Calculated properties

Crystal & Symmetry & System & Functional & Remark & Result & measured \\
\hline
CdAl2Te4 & P-42m & on the lattice of ZnAl2Te4 & B3LYP & - & computed minimum vertical band gap 2.651 eV & - \\
ordered PbCdS1.5Te0.5 & Cm, No. 8 & uniaxial strain ε = +1.6% along [010] & SCAN & - & computed minimum vertical band gap 1.394 eV & - \\
TiSi3C4 & R3m, No. 160 & under an applied pressure of 8 GPa & PET-MAD-S 1.6 (machine-learned potential) & - & average κ_L at 300 K 198.2 W m⁻¹ K⁻¹; κ_L perpendicular to c at 300 K 254.0 W m⁻¹ K⁻¹; direction-averaged lattice contribution to the thermal conductivity at 300 K with every element isotopically pure 232.0 W m⁻¹ K⁻¹ & - \\
Cd5Mn3Se4Te4 & R3m, No. 160 & - & DFT (PBEsol) & not the ground state & near-Fermi-level density of states (DOS, window half-width ≈ 0.4 eV) 0.209 states/eV per atom; spin polarization near the Fermi level -81.43 %; max. atomic spin moment m_s 4.424 μB & - \\
InGa3N3Sb & P3m1, No. 156 & - & PET-MAD-S 1.6 (machine-learned potential) & doubtful: the cell is unstable against strain in DFT & VRH shear modulus G 27.39 GPa; E_VRH 72.78 GPa; elastic stiffness constant C11 174.7 GPa; elastic stiffness constant C12 73.15 GPa; elastic stiffness constant C13 16.24 GPa; elastic stiffness constant C33 111.6 GPa & - \\
ordered AlP0.5As0.25Sb0.25 & I-4, No. 82 & - & r2SCAN meta-GGA & without LO-TO splitting & maximum zone-center phonon frequency (no LO-TO splitting) 422 1/cm & - \\
ferroelectric LiTaO3 & R3c & at 15 GPa & r2SCAN meta-GGA & doubtful & κ_L perpendicular to c at 300 K 11.00 W m⁻¹ K⁻¹ & LiTaO3 (R3c) at ambient pressure: thermal conductivity = 4.2 W/(m K) (single crystal) \\
BAl3Sb4 & R3m, No. 160 & under an applied pressure of 1 GPa & r2SCAN meta-GGA & - & softest optical mode frequency at q = 0 (negative if unstable) 43.31 1/cm & - \\